First-principles data

Pb4SSe3 in Pmmm, no. 47 by PBEsol -> lowest zone-centre optic mode frequency (negative when imaginary) 22.45 cm⁻¹
MoRu3Ge2 in P4/mmm, no. 123 by HSE06 -> calculated band gap 0.00 eV
Al2NP in R3m, no. 160, -1.2% biaxial strain in the (0001) plane by r2SCAN+rVV10 -> cell volume per atom 14.6 Å^3/atom
Ce2AuZnSi2 in P-6m2, no. 187 by HSE06 (remark: doubtful) -> cell volume per atom 22.5 Å^3/atom